First-principles data

FeRu3 (Pmm2); PBEsol; theoretical E_gap 0.00 eV
La2ScAlSe6 (Fm-3m); PET-OMat-S (machine-learned potential) (remark: without LO-TO splitting); highest optical phonon frequency at Γ 335 cm-1
Ta3SiC (Cmcm); PBEsol; elastic Debye temperature θD 426.7 K
Cd2SnGeP2As2 (C2); PET-OMat-S (machine-learned potential); cell volume per atom 26.3 Å^3/atom
ScSbS (P4/nmm); r2SCAN; density of states N(E) averaged over approximately EF ± 0.2 eV 0.101 states/eV per atom
CrMg6 (Fm-3m); revTPSS (remark: not the ground state); cell volume per atom 23.0 Å^3/atom
Zn2HfSe4 (I-42m); SevenNet-0 (machine-learned potential); ΔHf -0.82 eV/atom
Ru3Si4 (C2/m); r2SCAN; ΔHf -0.35 eV/atom